First-principles data

calcium lanthanum ruthenium oxide (Ca2LaRuO6) (space group Pc) by HSE06 hybrid DFT → high-frequency dielectric constant 4.67, real part of the refractive index 2.16, birefringence Δn 0.047, below-gap reflectance 0.135, electronic contribution to the polarizability 17.4 Å³ per formula unit
C12H18 (space group P-1) by HSE06 hybrid DFT → high-frequency dielectric constant 2.78, real part of the refractive index 1.67, birefringence Δn 0.243, below-gap reflectance 0.062, electronic contribution to the polarizability 20.1 Å³ per formula unit
CdZn2O3 (space group Cc) by r2SCAN meta-GGA → high-frequency dielectric constant 5.57, ε_ionic 5.19, real part of the refractive index 2.36, birefringence Δn 0.030, below-gap reflectance 0.164, electronic contribution to the polarizability 11.3 Å³ per formula unit
Ba5O21Si8 (space group C2/c) by r2SCAN meta-GGA (remark: has imaginary modes) → high-frequency dielectric constant 2.66, real part of the refractive index 1.63, birefringence Δn 0.023, below-gap reflectance 0.057, electronic contribution to the polarizability 45.4 Å³ per formula unit, maximum polar LO phonon wavenumber 1201 1/cm
Sm3NiAlS7 (space group P63) by r2SCAN and HSE06 → high-frequency dielectric constant 6.38, ε_ionic 8.21, real part of the refractive index 2.53, birefringence Δn 0.027, below-gap reflectance 0.187, electronic contribution to the polarizability 38.9 Å³ per formula unit
platinum sulfide (PtS2) (space group P63mc) by r2SCAN and r2SCAN+rVV10 → high-frequency dielectric constant 12.5, ε_ionic 0.99, real part of the refractive index 3.53, birefringence Δn 1.124, below-gap reflectance 0.312, electronic contribution to the polarizability 11.0 Å³ per formula unit
strontium titanium niobium oxide (Sr4Ti3Nb2O15) (space group R-3m) by r2SCAN meta-GGA (remark: has imaginary modes) → high-frequency dielectric constant 5.62, real part of the refractive index 2.37, birefringence Δn 0.006, below-gap reflectance 0.165, electronic contribution to the polarizability 43.9 Å³ per formula unit, maximum polar LO phonon wavenumber 933 1/cm
indium gallium aluminum antimonide (InGaAlSb3) (space group Imm2) by r2SCAN and r2SCAN+rVV10 → high-frequency dielectric constant 13.2, ε_ionic 1.56, real part of the refractive index 3.63, birefringence Δn 0.016, below-gap reflectance 0.323, electronic contribution to the polarizability 35.3 Å³ per formula unit